DFT results

Calculations on MgCdRh₂Ge [Cm] with r²SCAN yield a density of states within about 0.4 eV of the Fermi level of 0.408 states/eV per atom, a highest zone-centre vibration of the computed cell of 321.4 cm⁻¹ and an energy of mixing from Mg2Rh2Ge and Cd2Rh2Ge in the Immm structure of -1.609 meV/atom.